When Sr3GeO5 (space group P-43m, no. 215) is calculated with HSE06, the computed max. energy gap near EF is 3.847 eV and the computed energy gap between occupied and unoccupied states is 3.847 eV.